First-principles data

Sr3CaCu [Pm-3m] / DFT-r2SCAN / atomic volume: 45.1 Å³ per atom
C12H8ClFN4O7 [P-1] / r2SCAN+rVV10 / VB1–VB2 splitting: 0.01 eV
EuCmO4 [R-3m] / DFT-r2SCAN / ΔEf with SOC: -2.867 eV/atom / electronic density of states N(EF) with SO coupling: 0.61 per eV per atom
Sr3Cr2HfO9 [C2] / r2SCAN+U / mn* at 4° to the bc-plane normal: 14 m0 / b-axis electron effective mass: 17 m0
SrCoF6 [R-3] / DFT-HSE06 / theoretical electronic band gap: 3.72 eV
Mg3Pd [P63cm] / DFT-r2SCAN / main component Vzz of the EFG tensor at Pd: -1.73 ×10²¹ V/m² / quadrupole asymmetry parameter for palladium: 0.60 / size of the Pd NMR quadrupolar coupling CQ: 27.5 MHz / position of the highest-frequency peak in the palladium NQR spectrum: 7.78 MHz
ScPdCuZn [F-43m] / DFT-r2SCAN / Zn 3d electron count per atom (filled states): 10 / barycentre of the filled part of the Zn 3d band referenced to the Fermi energy: -7.23 eV
Tl2CeF6 [Immm] / DFT-r2SCAN / bulk elastic modulus: 43 GPa